Simulation summary

Cs$_{2}$F$_{5}$OSb (space group I4mm, No. 107) by DFT (PBEsol) (remark: without LO-TO splitting) -> maximum zone-center phonon frequency (no LO-TO splitting) 769 cm-1
Mg5Au3 (space group I4/mcm) by DFT (PBEsol) (remark: without LO-TO splitting) -> maximum zone-center phonon frequency (no LO-TO splitting) 435 cm-1
Sc3BiTe2 (space group Immm) by DFT (PBEsol) (remark: without LO-TO splitting) -> maximum zone-center phonon frequency (no LO-TO splitting) 216 cm-1
CaZnSbH (space group R-3m) by DFT (PBEsol) (remark: without LO-TO splitting) -> maximum zone-center phonon frequency (no LO-TO splitting) 1307 cm-1
AgAlMg$_{6}$ (space group I4/mmm, No. 139) by MACE-MPA-0 (machine-learned potential) (remark: without LO-TO splitting) -> maximum zone-center phonon frequency (no LO-TO splitting) 238 cm-1
Mn2Co2SiGe (space group P-6m2) by MACE-MPA-0 (machine-learned potential) (remark: without LO-TO splitting) -> maximum zone-center phonon frequency (no LO-TO splitting) 356 cm-1
Al$_{2}$CaSe$_{4}$ (space group I422, No. 97) by PET-MAD-S 1.6 (machine-learned potential) (remark: without LO-TO splitting) -> maximum zone-center phonon frequency (no LO-TO splitting) 435 cm-1
AgCuScY (space group P4mm, No. 99) by DFT (PBEsol) (remark: without LO-TO splitting) -> maximum zone-center phonon frequency (no LO-TO splitting) 207 cm-1
Al$_{3}$CoCuNi (space group P4mm, No. 99) by MACE-MPA-0 (machine-learned potential) (remark: without LO-TO splitting) -> maximum zone-center phonon frequency (no LO-TO splitting) 351 cm-1
AsNi$_{5}$Zn$_{2}$ (space group I4/mmm, No. 139) by PET-OMat-S (machine-learned potential) (remark: without LO-TO splitting) -> maximum zone-center phonon frequency (no LO-TO splitting) 259 cm-1
ordered K$_{0.6}$Na$_{0.4}$I (space group Immm, No. 71) by PET-OMAD-S (machine-learned potential) (remark: without LO-TO splitting) -> maximum zone-center phonon frequency (no LO-TO splitting) 137 cm-1
Ga$_{2}$NbTa$_{2}$ (space group P4/mbm, No. 127) by SevenNet-l3i5 (machine-learned potential) (remark: without LO-TO splitting) -> maximum zone-center phonon frequency (no LO-TO splitting) 297 cm-1